DFT results

α-TeO2 in P41212, interstitial Ag
functional: DFT (r2SCAN)
Bader charge of the Ag atom in charge state +3: 1.02 e
Bader charge of the Ag atom in charge state +2: 0.88 e
Bader charge of the Ag atom in charge state +1: 0.62 e
Bader charge of the Ag atom in charge state -1: 0.49 e